amorphous gallium-zinc oxide (2:1 Ga:Zn), Ga atom (neighbours O at 1.82, 1.84, 1.88 and 1.89 Å; nearest metal Ga at 2.94 Å; 4.28 Å from the defect) at an O vacancy holding one H (charge 0; as H on metal; the missing O was bonded to 2 Ga and 1 Zn; nearest metals Ga at 1.8 Å, Ga at 2.0 Å, Zn at 2.4 Å, Ga at 3.6 Å and Ga at 3.6 Å) by HSE06 on r2SCAN geometries (remark: not checked against measurements; a learned potential made the glass; it may ionize in a larger cell; this method's Ga and In couplings were 30 to 70% too small in two measured radicals; the isotropic part lacks core polarization; this form is never the stable one in HSE06) -> isotropic ⁶⁹Ga hyperfine interaction A_iso 84.0 MHz, ⁶⁹Ga principal HFCC (smallest in magnitude) 81.0 MHz, ⁶⁹Ga hyperfine principal value (intermediate in magnitude) 81.0 MHz, largest-magnitude principal value of the ⁶⁹Ga hyperfine tensor 90.0 MHz
amorphous indium-gallium oxide (1:2 In:Ga), Ga atom (neighbours O at 1.84, 1.86 and 1.88 Å; nearest metal Ga at 3.01 Å; 2.94 Å from the defect) with the most spin in its sphere at an O vacancy holding one H (charge 0; as H on metal; the missing O was bonded to 1 In and 2 Ga; nearest metals Ga at 1.8 Å, In at 2.2 Å, Ga at 2.3 Å, Ga at 3.3 Å and Ga at 3.7 Å) by HSE06 on r2SCAN geometries (remark: not checked against measurements; a learned potential made the glass; this method's Ga and In couplings were 30 to 70% too small in two measured radicals; the isotropic part lacks core polarization; this form is never the stable one in HSE06) -> isotropic ⁶⁹Ga hyperfine interaction A_iso 2557 MHz, ⁶⁹Ga principal HFCC (smallest in magnitude) 2478 MHz, ⁶⁹Ga hyperfine principal value (intermediate in magnitude) 2479 MHz, largest-magnitude principal value of the ⁶⁹Ga hyperfine tensor 2715 MHz
amorphous gallium-zinc oxide (5:1 Ga:Zn), Ga atom (neighbours O at 1.84, 1.84 and 1.86 Å; nearest metal Ga at 2.70 Å; 1.93 Å from the defect) with the most spin in its sphere at an O vacancy holding one H (charge 0; as H on metal; the missing O was bonded to 3 Ga and 1 Zn; nearest metals Ga at 1.6 Å, Ga at 1.9 Å, Ga at 2.0 Å, Zn at 2.6 Å and Ga at 3.5 Å) by LAK on r2SCAN geometries (remark: not checked against measurements; a learned potential made the glass; the isotropic part lacks core polarization; this form is never the stable one in HSE06) -> isotropic ⁶⁹Ga hyperfine interaction A_iso 2125 MHz, ⁶⁹Ga principal HFCC (smallest in magnitude) 2042 MHz, ⁶⁹Ga hyperfine principal value (intermediate in magnitude) 2046 MHz, largest-magnitude principal value of the ⁶⁹Ga hyperfine tensor 2287 MHz